Simulation summary

Within r²SCAN with HSE06 band edges, a Sc substitutional on Zn in Zn4SeS3 in P-43m (chemically ordered alloy, elemental reservoirs (Δμi = 0 for all species)) (remark: not checked against measurements) is found to have a defect formation energy with EF halfway between the VBM and CBM of -1.83 eV and a stable charge state q at midgap EF of 1 e.
B on P's site in GaAl3P4 in P-43m (an ordered alloy, with the pure elements as reservoirs) was studied in r²SCAN with HSE06 band edges + a polaron self-interaction correction (remark: not checked against measurements), where its defect formation energy with EF halfway between the VBM and CBM equals 3.73 eV and its stable charge state q at midgap EF equals -1 e.
A vanadium substitutional on Mg in magnesium aluminum oxide spinel in Fd-3m (chemical potentials referenced to the elemental phases) was studied in rev-vdW-DF2 with HSE06 band edges (remark: not checked against measurements), where its defect formation energy with EF halfway between the VBM and CBM equals 2.16 eV and its stable charge state q at midgap EF equals 1 e.
Within r²SCAN with HSE06 band edges, Pt in an interstitial position in trigonal LN (chemical potentials referenced to the elemental phases) (remark: a lower state may be missing; an unsure finite-size correction; the guest may have taken a host atom's site; not checked against measurements) is found to have a defect formation energy with EF halfway between the VBM and CBM of 1.48 eV and a stable charge state q at midgap EF of 4 e.
Sr on Ga's site in CuAu-ordered GaAlAs2 in P-4m2 (an ordered alloy, with the pure elements as reservoirs) was studied in rev-vdW-DF2 with HSE06 band edges (remark: not converged with the cell's size; not checked against measurements), where its defect formation energy with EF halfway between the VBM and CBM equals 0.81 eV and its stable charge state q at midgap EF equals -1 e.
A Re substitutional on Hf in zircon-type hafnium orthosilicate (chemical potentials referenced to the elemental phases) was studied in r²SCAN with HSE06 band edges (remark: not checked against measurements), where its defect formation energy with EF halfway between the VBM and CBM equals 9.66 eV and its stable charge state q at midgap EF equals 0.00 e.
A Ca substitutional on Cd in zincblende cadmium sulphide in F-43m (chemical potentials referenced to the elemental phases) was studied in rev-vdW-DF2 with HSE06 band edges (remark: not checked against measurements), where its defect formation energy with EF halfway between the VBM and CBM equals -2.48 eV and its stable charge state q at midgap EF equals 0.00 e.
Li in an interstitial position in rhombohedral BTO in R3m (chemical potentials referenced to the elemental phases) was studied in HSE06 (remark: a lower state may be missing; not checked against measurements), where its defect formation energy with EF halfway between the VBM and CBM equals -0.53 eV, its stable charge state q at midgap EF equals 1 e and its defect formation energy at the valence band maximum (q = +1) equals -2.61 eV.
Mg in an interstitial position in Ge4SeS3 in P-1 (chemically ordered alloy, elemental reservoirs (Δμi = 0 for all species)) was studied in r²SCAN+rVV10 with HSE06 band edges (remark: a lower state may be missing; the guest may have taken a host atom's site; not checked against measurements), where its defect formation energy with EF halfway between the VBM and CBM equals -0.08 eV and its stable charge state q at midgap EF equals 0.00 e.
A Re substitutional on Cd in wurtzite cadmium selenide (chemical potentials referenced to the elemental phases) was studied in HSE06 (remark: a hybrid suits this metal reservoir poorly; not checked against measurements), where its defect formation energy with EF halfway between the VBM and CBM equals 3.68 eV, its stable charge state q at midgap EF equals 1 e, its defect formation energy at the valence band maximum (q = +3) equals 2.03 eV, its defect formation energy at the valence band maximum (q = +2) equals 2.22 eV, its defect formation energy at the valence band maximum (q = +1) equals 2.89 eV and its defect formation energy at the valence band maximum (q = 0) equals 4.14 eV.
Within HSE06, Ar in an interstitial position in rhombohedral bismuth(III) selenide (chemical potentials referenced to the elemental phases) (remark: a lower state may be missing; not checked against measurements) is found to have a defect formation energy with EF halfway between the VBM and CBM of 2.34 eV, a stable charge state q at midgap EF of 0.00 e and a defect formation energy at the valence band maximum (q = 0) of 2.34 eV.
H in an interstitial position in InAl3P4 in P-43m (chemically ordered alloy, elemental reservoirs (Δμi = 0 for all species)) was studied in r²SCAN with HSE06 band edges (remark: a lower state may be missing; not checked against measurements), where its defect formation energy with EF halfway between the VBM and CBM equals 1.29 eV and its stable charge state q at midgap EF equals 1 e.